DFT results

When O6 Sb2 Sr1 [No. 12] is calculated with r2SCAN (remark: doubtful), the harmonic mean of the directional hole effective masses is 4.468 m₀.

When Bi1 Cs1 Na1 Tl1 [No. 160] is calculated with r2SCAN, the harmonic mean of the directional hole effective masses is 0.397 m₀.